With PET-OMat-S (machine-learned potential), we obtain for a germanium substitutional on silicon (next to 3 Co, 1 Ni and 6 Si) in CoNi$_{2}$Si$_{6}$ [P-3m1] (1 of 24 replaced) a substitution energy E$_{sub}$ of 0.6 eV.